| formula | symmetry | theory | K0 [GPa] |
|---|---|---|---|
| orthorhombic Mn8Si | Fmm2 | r²SCAN | 84 |
| tetragonal CaCr4C4 | I4/m | r²SCAN | 188 |
| monoclinic C19H17N | P2_1 | r2SCAN+rVV10 | 10 |
| rhombohedral MgNi2IrO6 | R3 | r2SCAN+U | 170 |
| orthorhombic KHg2InS4 | I222 | r2SCAN+rVV10 | 26 |
| monoclinic C4H16In2N2S7Sb2 | C2/c | r2SCAN+rVV10 | 16 |
| Ca4Au5Ga3 | Cm | r²SCAN | 70 |
| monoclinic HfMo2Mn9 | Cm | r²SCAN | 90 |